Computed values

| compound | symmetry | system | functional | remark | result |
|---|---|---|---|---|---|
| Ba5P4 | Cmce | under biaxial strain of -1.5% in the (001) plane | r2SCAN meta-GGA | without LO-TO splitting | top optical phonon 368 cm-1 |
| CaYCuZn | F-43m | - | PET-OMat-S (machine-learned potential) | - | lowest optical phonon at the zone centre (negative if imaginary) 75.91 cm⁻¹ |
| TaVGa2 | Amm2 | under biaxial strain of -0.8% in the (001) plane | WC | - | density of states within about 0.2 eV of the Fermi level 0.351 states/eV per atom; mean Fermi velocity 3.582 10⁵ m/s |
| HfCu4Al3 | P4/mmm | - | DFT (PBEsol) | - | elastic constant C33 190.2 GPa; elastic constant C44 77.11 GPa; Poisson's ratio (Hill average) 0.299; longitudinal speed of sound in a polycrystal 5.331 km/s; transverse speed of sound in a polycrystal 2.853 km/s; elastic Debye temperature 395.8 K |
| InHI | Immm | - | DFT (PBEsol) | - | static permittivity 21.0 |
| PbAsO2I | Cmcm | - | G0W0+BSE | - | refractive index at 589 nm with excitons 2.653 |
| FrRbNa2OBr2 | I4mm | - | DFT (PBEsol) | - | mean electronic relative permittivity 3.227; long-wavelength refractive index (mean over directions) 1.796 |
| IrRh | I41/amd | - | DFT (PBEsol) | - | calculated band gap 0.00 eV |